| Crystal | Symmetry | System | Theory | Result |
|---|---|---|---|---|
| K$_{3}$DyAs$_{2}$S$_{8}$ | C2/c, no. 15 | element: S, hole: whole | r2SCAN, with a whole hole | S K-edge energy at the first inflection point (full core hole) 2469.8 eV; position of the first S K-edge XANES peak (full core hole) 2470.3 eV; X-ray absorption cross section at the first maximum of the sulfur K edge in the full-core-hole approximation 0.134 Mb; energy of the strongest S K-edge peak (full core hole) 2470.3 eV |
| CaZnGa4 | Cmcm | - | DFT-r2SCAN | volume 18.9 Å³/atom |